DFT results

compound  space group  case  lab value  method  remark  result
Pt₂GeBi(010) surface  Pbcm, #57  10.9 Å film  -  DFT-r2SCAN  -  work function φ 4.45 eV
Sc₂ZnVO₆  P1, #1  neutral missing scandium atom (Va_{Sc}) (site 2 of 2), 30-atom cell, from the pure elements  -  r2SCAN+D3(BJ)  doubtful: it includes the strain energy of another functional's geometry  defect formation enthalpy ΔHf 7.78 eV
Fr₄NaLi₃Te₄  I4̄2m, #121  -  -  PET-MAD-S 1.6 (machine-learned potential)  -  aggregate shear-wave velocity VS 1.062 km s⁻¹; ΘD (elastic) 105.4 K
Ag₂CdSiS₄  Pmn2₁, #31  antimony on the silicon site (SbSi), 1 in 4  -  DFT-HSE06  -  calculated ε(lowest unoccupied) − ε(highest occupied) 0.599 eV; total spin moment per cell 1 μ_B; highest spin magnetic moment among all atomic sites 0.208 μ_B
cotunnite-type ZrO₂  -  -  ZrO2 (baddeleyite, P21/c): formation enthalpy = -1097.5 kJ/mol (298 K)  DFT (LDA)  doubtful: it includes the strain energy of another functional's geometry  formation enthalpy -3.92 eV atom⁻¹
Pt₅Ni(101̄0) surface  P6̄2m, #189  4.1 Å film  -  DFT-HSE06  -  density of states within about 0.2 eV of the Fermi energy 0.410 states/eV per atom; degree of spin polarisation around EF -35.68 %; highest spin magnetic moment among all atomic sites 1.111 μ_B
HfZrMnFe  F4̄3m, #216  neutral antisite iron on the manganese sublattice (FeMn), 32-atom cell  -  HSEsol  -  density of states within about 0.4 eV of the Fermi energy 0.337 states/eV per atom; total spin moment per cell 0.012 μ_B; highest spin magnetic moment among all atomic sites 0.142 μ_B
ZrInSb2  Amm2  neutral H interstitial, 24-atom cell, from the pure elements  -  DFT-HSE06  doubtful: it includes the strain energy of another functional's geometry  defect formation enthalpy ΔHf 0.76 eV
NbWMo₂(100) surface  Immm, #71  11.1 Å film  -  r2SCAN+SOC  -  surface energy γ 3.66 J/m²
HfTi2SiC4  P3m1  In substituting for Ti (site 1 of 2), 1 in 8  -  vdW-DF-cx  doubtful: the moment doesn't fit the electron count, so bands are partly filled on this k-mesh  total spin moment per cell 0.629 μ_B; highest spin magnetic moment among all atomic sites 0.092 μ_B
Co2Pd3Ni4  C2/m  (001) surface, 16.5 Å film  -  DFT-PBEsol  -  work function φ 4.99 eV
Cs₂SnCl₄Br₂(100) surface  I4/mmm, #139  7.5 Å film  -  r2SCAN+SOC  doubtful: it includes the strain energy of another functional's geometry  surface energy γ 0.11 J/m²
Li₄Fe₃CoO₈  C2/m, #12  -  -  DFT-PBEsol  -  density of states within about 0.4 eV of the Fermi energy 0.392 states/eV per atom; degree of spin polarisation around EF -55.68 %; highest spin magnetic moment among all atomic sites 3.451 μ_B
MgLu₂TiO₆(112̄0) surface  R3̄, #148  5.4 Å film  -  DFT-HSE06  -  calculated smallest direct gap 5.009 eV
Ag₃GaBi₃S₈  R3̄m, #166  neutral antisite silver on the sulfur sublattice (AgS) (6-fold site), 30-atom cell, from the pure elements  -  DFT-r2SCAN  -  defect formation enthalpy ΔHf 1.33 eV
Mg₂Sc₃Pd₄  -  thin (0001)-oriented layer, about 9 Å thick (on the ordered crystal's own axes), with Zr for the outermost Sc  -  HSEsol  -  density of states within about 0.2 eV of the Fermi energy 0.708 states/eV per atom
Ag₂Cu₇(101) surface  I4/mmm, #139  10.9 Å film  -  DFT (LDA)  doubtful: it includes the strain energy of another functional's geometry  surface energy γ 1.76 J/m²
MgCd₅S₂Se₄  R3, #146  indium on the cadmium site (InCd) (next to 1 S and 3 Se), 1 in 10  -  AM05+U  doubtful: the moment doesn't fit the electron count, so bands are partly filled on this k-mesh  total spin moment per cell 0.778 μ_B; highest spin magnetic moment among all atomic sites 0.171 μ_B
Yb₃Cu₄Si₄  C2/m, #12  aluminum on the silicon site (AlSi) (6-fold site), 1 in 12  -  DFT-r2SCAN  -  a-axis lattice constant 7.742 Å; length of lattice vector b 13.49 Å; lattice constant c 4.138 Å; average distance from the dopant site to its 6 nearest neighbors 2.568 Å; relative change in volume per atom 0.778 %
Mg₂Cd₃Zn₃O₈  Pm, #6  neutral magnesium self-interstitial (Mgᵢ), 32-atom cell  -  DFT-PBEsol  -  calculated largest gap near EF 0.462 eV; calculated ε(lowest unoccupied) − ε(highest occupied) 0.462 eV
WMo₂Ru₃(112̄0) surface  P6̄m2, #187  4.1 Å film  -  PET-OMat-S (machine-learned potential)  -  surface energy γ 2.55 J/m²
Ga₅Al₃Sb₈  Pm, #6  -  -  DFT-r2SCAN  -  a-axis lattice constant 7.530 Å; length of lattice vector b 8.698 Å; lattice constant c 7.530 Å
Sr₂CaGa₂Ge₂(010) surface  Immm, #71  6.9 Å film  -  optB88-vdW  doubtful: it includes the strain energy of another functional's geometry  surface energy γ 0.97 J/m²
La₆NSe₃S₂  C2/m, #12  -  -  PET-OMAD-S (machine-learned potential)  -  V/N 24.9 Å³/atom